Computed values

Si₄O₇S (#160)
functional: r²SCAN+rVV10
energy of formation: -2.70 eV per atom